DFT results

Crystal & Functional & Remark & Result \\
\hline
the reaction CH3NH* → CH3* + NH* on Al-terminated γ-TiAl(110) & harmonic transition-state theory on optB88-vdW//rev-vdW-DF2 & the same calculation in rev-vdW-DF2 missed its lab check on barriers & log10 of the rate constant of the forward reaction in s⁻¹ at 200 °C -3.2; log10 of the rate constant of the forward reaction in s⁻¹ at 300 °C -0.3; log10 of the rate constant of the forward reaction in s⁻¹ at 400 °C 1.9; log10 of the backward rate constant in site⁻¹ s⁻¹ at 300 °C and unit coverages -7.0 \\
step in which adsorbed CCHCH2CHCCH2CH2CHO and adsorbed O react to give adsorbed CCHCH2CCCH2CH2CHO and adsorbed OH on Ru(0001) & harmonic transition-state theory on rev-vdW-DF2 & this method missed its lab check on barriers & common logarithm of the rate constant of the forward reaction in s⁻¹ per site, at 200 °C and unit coverages -0.5; common logarithm of the rate constant of the forward reaction in s⁻¹ per site, at 300 °C and unit coverages 1.9; common logarithm of the rate constant of the forward reaction in s⁻¹ per site, at 400 °C and unit coverages 3.6; log10 of the backward rate constant in site⁻¹ s⁻¹ at 300 °C and unit coverages 1.8 \\
the reaction Mo((CH3)3CN)2* + O* → Mo(CH3C(CH2)(CH3)N)((CH3)3CN)* + OH* on Mo(110) & harmonic transition-state theory on RPBE//rev-vdW-DF2 & a ligand is bound by another atom than usual & common logarithm of the rate constant of the forward reaction in s⁻¹ per site, at 200 °C and unit coverages -2.0; common logarithm of the rate constant of the forward reaction in s⁻¹ per site, at 300 °C and unit coverages 0.6; common logarithm of the rate constant of the forward reaction in s⁻¹ per site, at 400 °C and unit coverages 2.4; log10 of the backward rate constant in site⁻¹ s⁻¹ at 300 °C and unit coverages 5.9 \\
the reaction CH4* → CH3* + H* on Ir(211) & harmonic transition-state theory on rev-vdW-DF2 & this method missed its lab check on barriers & log10 of the rate constant of the forward reaction in s⁻¹ at 200 °C 10.5; log10 of the rate constant of the forward reaction in s⁻¹ at 300 °C 10.7; log10 of the rate constant of the forward reaction in s⁻¹ at 400 °C 10.9; log10 of the backward rate constant in site⁻¹ s⁻¹ at 300 °C and unit coverages 4.4; common logarithm of the reaction probability per molecule striking the surface from the gas at 300 °C -1.1 \\